amorphous indium gallium oxide with an atomic In:Ga ratio of 1:5, O atom (bonded to 3 Ga; 2.71 Å from the defect) at an O vacancy holding one H (charge +1; as H on metal; the missing O was bonded to 1 In and 2 Ga; nearest metals Ga at 1.6 Å, Ga at 2.0 Å, In at 2.5 Å, Ga at 3.3 Å and Ga at 3.6 Å) / r2SCAN meta-GGA (remark: such values missed their lab check; a learned potential made the glass) / ¹⁷O quadrupole coupling constant (C_Q) 4.38 MHz / η (EFG) 0.09
amorphous Ga<sub>2</sub>O<sub>3</sub>, O atom (bonded to 3 Ga; 3.36 Å from the defect) at an O vacancy (charge +2; the missing O was bonded to 3 Ga; nearest metals Ga at 1.6 Å, Ga at 2.0 Å, Ga at 2.1 Å, Ga at 3.6 Å and Ga at 3.6 Å) / HSE06 on r2SCAN geometries (remark: such values missed their lab check; a learned potential made the glass; includes a lasting rearrangement of the glass) / ¹⁷O quadrupole coupling constant (C_Q) 6.82 MHz
amorphous oxide with a metal composition of In:Ga:Zn = 2:3:1, O atom (bonded to 3 Ga; 3.14 Å from the defect) at interstitial H (charge -1; as a hydroxyl; nearest metals In at 2.6 Å, Ga at 2.8 Å, In at 2.9 Å, Ga at 3.0 Å and In at 3.1 Å) / r2SCAN meta-GGA (remark: such values missed their lab check; a learned potential made the glass; metals trap two of the electrons, and in HSE06 such forms are almost never as stable as charge +1; includes a lasting rearrangement of the glass) / ¹⁷O quadrupole coupling constant (C_Q) 4.56 MHz / η (EFG) 0.51
amorphous Ga-Zn oxide (Ga:Zn = 2:1), O atom (bonded to 4 Ga at 1.85 to 2.25 Å), defect-free, quenched sample 4 / LAK on r2SCAN geometries (remark: such values missed their lab check; a learned potential made the glass; the sign means little, as η is near 1) / ¹⁷O quadrupole coupling constant (C_Q) -2.31 MHz